Simulation summary

PET-OMat-S (machine-learned potential) predicts that the (100) surface of TiTa2NbC4 (space group I-4m2) (8.8 Å film) has a surface energy γ of 1.3 J m-2. DFT-HSE06 gives a neutral Hf-on-V antisite in Hf2VN3 (space group P-3m1) (24-atom cell, from the pure elements) (remark: doubtful: it includes the strain energy of another functional's geometry) an energy of formation of -1.8 eV.